DFT results

DD-RSH-CAM+SOC predicts that Rb1 Sc1 Te2 [R-3m] (+1% uniaxial strain along [1-100]) has a calculated band gap of 1.70 eV.
DFT-r2SCAN gives yttrium sesquiselenide (Y<sub>2</sub>Se<sub>3</sub>) [C2/m] a cell volume per atom of 28.9 A^3/atom.
DFT-HSE06 predicts that Ag5Al [P4/mmm] has a calculated band gap of 0.00 eV.
DFT-r2SCAN predicts that Co1 Fe1 Ge4 [Cmmm] has a cell volume per atom of 16.6 A^3/atom.
DFT-PBEsol predicts that CsVI6 [C2/m] has a formation energy of -0.81 eV per atom.
PBEsol+DMFT gives Co1 Sm3 Sn1 [Pm-3m] a long-time d-shell moment in the paramagnet (maximum over sites) of 0.067 μ_B, a maximum short-time (τ = 0) d-shell moment of 1.352 μ_B and a mass enhancement factor of 1.032.
rVV10 predicts that ordered BiScS<sub>0.5</sub>Te<sub>2.5</sub> [R3m] has a wavenumber of the lowest-lying optical phonon at the Brillouin zone centre (negative if imaginary) of 17.96 cm^-1.
DFT-HSE06 gives N6 Ru1 W5 [P-6m2] a formation energy of 0.09 eV per atom.
DFT-r2SCAN predicts that Fe1 V1 [C2/c] (remark: doubtful) has a magnetic moment of 0.56 Bohr magnetons per atom. Experimentally, Fe1 V1 (CuZn type, Pm-3m) has a saturation moment per atom of 0.49 μB (0 K, ordered state).
DFT-PBEsol gives ordered In<sub>0.25</sub>Ga<sub>0.75</sub>As<sub>0.5</sub>P<sub>0.5</sub> [Amm2] a cell volume per atom of 22.7 A^3/atom.
DFT-r2SCAN predicts that Mo2NiGa [F-43m] (on the lattice of Fe2NiGa) (remark: doubtful: the cells may be in different spin or electronic states, so their differences needn't come from the stated change) has a D(E) averaged from about 0.2 eV below to about 0.2 eV above E<sub>F</sub> of 0.495 states/eV per atom and an average band velocity magnitude at E<sub>F</sub> of 3.789 10⁵ m/s.
SCAN+rVV10 gives TaMoAuPt [Pmmm] a D(E) averaged from about 0.2 eV below to about 0.2 eV above E<sub>F</sub> of 0.777 states/eV per atom and an average band velocity magnitude at E<sub>F</sub> of 3.741 10⁵ m/s.